Calculated properties

formula & symmetry & case & method & remark & result \\
\hline
cubic Nb & Im$\bar{3}$m, #229 & in shear on (110) along [1-10], other stresses relaxed & r²SCAN & past the first instability in r2SCAN & Cauchy shear stress at 7% shear strain 3.32 GPa; Cauchy shear stress at 10.5% shear strain 5.16 GPa; Cauchy shear stress at 14% shear strain 7.12 GPa; Cauchy shear stress at 17.5% shear strain 8.59 GPa; Cauchy shear stress at 19.2% shear strain 9.04 GPa; Cauchy shear stress at 21% shear strain 9.15 GPa \\
monoclinic ZrO2 & P21/c & La on Zr's site next to N on O's site, charge 0, on the O site with 4 Zr at 2.15 to 2.27 Å, atom: Zr with 6 O at 2.02 to 2.35 Å and 1 N at 2.11 Å, 2.1 Å from the defect & r²SCAN & - & ground-state q$_{Bader}$(Zr) 2.59 e; defect-induced change in the Bader charge on zirconium -0.07 e \\
hydroxylated monoclinic HfO2(-111), with 2.3 terminal OH and 2.3 bridging OH per nm² & - & surface Hf atom (bonded to 6 O, and to N of the adsorbate; 1.5 Å below the adsorbate-free surface's top heavy atom) beside the adsorbed product of the step O-W(NtBu)2(NMe2)* + H2O → O-W(NtBu)2(OH)* + HNMe2 (earlier: W(NtBu)2(NMe2)2 binds at O-H and loses NMe2 as HNMe2), coverage 0.76 per nm² & r2SCAN ΔSCF on r2SCAN+rVV10 geometries & its lab check passed, but had no case like this; the product may have lower forms; less sure for a transition metal in a compound & Hf 4f7/2 core-level shift with respect to the substrate line 0.22 eV; initial-state contribution to the Hf 4f7/2 core-level shift relative to the substrate peak 0.26 eV; core-hole screening contribution to the Hf 4f7/2 BE shift relative to the substrate signal -0.04 eV \\
attack of HF$_2$⁻ on SiF$_3$-OGa(OH)$_2$(H$_2$O) (a cluster representing gallium silicate) that breaks the Si–O bond in water & - & 3 further explicit waters, etchant at 1 mol/L, associative path & ωB97M-V/SMD//B3LYP-D4 & this method missed its lab check; includes the metal's uptake of water; the metal may hold too few waters; forms with a further bridge, which can be much lower, were left out & IM3 adduct electronic energy (vs. free reactants) -152.0 kJ mol⁻¹; ΔE$_{TS4}$ for 3-fold H transfer vs. separated reactants -98.7 kJ mol⁻¹; ΔE(INT4, adduct) vs. separated reactants -99.5 kJ mol⁻¹; electronic energy change from the separated reactants to the fifth transition state (silicon–oxygen bond cleavage) -94.5 kJ mol⁻¹; ΔE$_{el}$(separated reactants → product complex) -100.0 kJ mol⁻¹ \\
hexagonal Os & P6$_3$/mmc, #194 & vacancy-assisted zinc migration, on Os's site, paired with a vacancy of Os & r²SCAN & this method missed its lab check on differences between solutes & activation energy of diffusion with equilibrium vacancies 5.85 eV; extrinsic diffusion activation energy (fixed vacancy concentration) 2.58 eV \\
gas-phase insertion MoCp2Cl2 + SiH2 → Mo(SiH2Cl)Cp2Cl & - & - & PBE0-D3(BJ)//ωB97X-D3(BJ) & the same calculation in ωB97M-V missed its lab check on activation energies; spin-contaminated & enthalpy of activation at 298 K (singlet pathway, from separated reactants) -56.1 kJ mol⁻¹ \\
reactant complex of the gas-phase protolysis Rh(hfac)(CO)2 + HN(CH3)2 → Rh(N(CH3)2)(CO)2 + Hhfac & - & singlet; Hhfac: hexafluoroacetylacetone (enol), hfac: hexafluoroacetylacetonate & ωB97M-V//ωB97X-D3(BJ) & not checked against measurements & ΔH_298 with respect to the isolated reactants -43.5 kJ mol⁻¹ \\
bare rutile GeO2(110) & - & ordered monolayer of the phosphonic acid C12H27O3P (R-PO(OH)2 → RPO3H* + H*, R = dodecyl, H* on a surface anion) & rev-vdW-DF2 & not checked against measurements; sensitive to the slab's thickness; a small difference, which magnifies errors; at one density or more, not every molecule is bonded to the surface; at one density or more, a proton has passed between the heads, so the equation gives their average form & ΔE$_{rxn}$ per additional molecule for a coverage change from 3.74 to 4.20 nm⁻² (exothermic if negative) -1.5 eV \\